DFT results

crystal  case  functional  remark  thermochemical threshold at 0 K [eV]
CFCFO⁻ formation by electron attachment to gas-phase (COF)2 with loss of a neutral oxygen atom  parent molecule: oxalyl fluoride  r2SCAN-D4//ωB97X-D3(BJ)  not checked against measurements  5.32
gas-phase dissociative electron attachment e⁻ + InMe(NMe2)2 → In(NMe2)2 + CH3⁻  -  B2GP-PLYP-D3(BJ)//ωB97X-D3(BJ)  not checked against measurements  2.64